Computed values

dissociation of adsorbed Hf(NH)I2 into adsorbed Hf(NH)I and I on the Hf/N-terminated HfN(100) surface by r2SCAN+rVV10//rev-vdW-DF2 (remark: the same calculation in rev-vdW-DF2 missed its lab check; the program warned about an electronic state) → activation energy from the adsorbed reactant 0.34 eV
bond scission of adsorbed CCHCHC that gives CCHCC* and H* on molybdenum (110) by RPBE//rev-vdW-DF2 → activation energy from the adsorbed reactant 1.05 eV
dissociation of adsorbed N2H4 into adsorbed NH2NH and H on the N/Ti-terminated TiN(100) surface by optB88-vdW//rev-vdW-DF2 (remark: the same calculation in rev-vdW-DF2 missed its lab check) → activation energy from the adsorbed reactant 0.73 eV, transition-state energy relative to the gas-phase reactant -0.40 eV
the reaction CNH2* → NH2* + C* on Si-terminated NiSi2(111) by RPBE//rev-vdW-DF2 → activation energy from the adsorbed reactant 1.04 eV
scission of surface-bound CHCHCHCCH into surface-bound CHCHCHC and CH on the Co/Si termination of CoSi(100) by r2SCAN+rVV10//rev-vdW-DF2 (remark: the same calculation in rev-vdW-DF2 missed its lab check; the slab's lower magnetic state isn't used) → activation energy from the adsorbed reactant 1.37 eV
dissociation of adsorbed CH3C(CH)CH3 into adsorbed CH3C(C)CH3 and H on the Al/Co-terminated CoAl(110) surface by optB88-vdW//rev-vdW-DF2 (remark: the same calculation in rev-vdW-DF2 missed its lab check) → activation energy from the adsorbed reactant 0.07 eV
the reaction CH2C(CH)CH2* → CH2CCH2* + CH* on Al/Rh-terminated RhAl(110) by rev-vdW-DF2 (remark: this method missed its lab check; the saddle has no imaginary mode on a rigid slab) → activation energy from the adsorbed reactant 0.83 eV
reaction CoO(Cp)* → CoO* + (Cp)* on Co(0001) by RPBE//rev-vdW-DF2 (remark: the saddle has no imaginary mode on a rigid slab; the barrier may be far too high, as the path may not begin at the reactant's lowest pose) → activation energy from the adsorbed reactant 1.43 eV